| Crystal | Symmetry | Method | Result |
|---|---|---|---|
| CaAgSe2 | Fd-3m, #227 | DFT (r2SCAN) | density 5.32 g/cm³; energy above competing phases 220 meV/atom; cohesive energy 3.50 eV/atom; states at Fermi level 1.23 per eV per atom |
| TaSiO4 | P1, #1 | DFT (r2SCAN) | density 5.28 g/cm³; energy above competing phases 117 meV/atom; cohesive energy 6.85 eV/atom |